rev-vdW-DF2 run on BHCl2 on Mo(111) finished: minimum adsorbate–surface Cl–Mo distance = 2.52 Å, minimum adsorbate–surface B–Mo distance = 2.26 Å, minimum adsorbate–surface H–Mo distance = 2.04 Å, r_max(Cl–B), adsorbate-internal bonds = 1.96 Å, internal B-H bond length of the adsorbate = 1.27 Å
rev-vdW-DF2 run on SiH3Cl* on Si-terminated tetragonal MoSi2(112) with Mo* preadsorbed at 19.4 nm⁻², 1.24 nm² cell (remark: an adsorbed state may be short-lived; it may split as it lands) finished: minimum adsorbate–surface Cl–Mo distance = 2.51 Å, r_max(Si–H), adsorbate-internal bonds = 1.49 Å, internal Si-Cl bond length of the adsorbate = 2.15 Å
rev-vdW-DF2 run on atomic Cl adsorbed on Mo/N-terminated β-Mo2N(001) finished: minimum adsorbate–surface Cl–Mo distance = 2.55 Å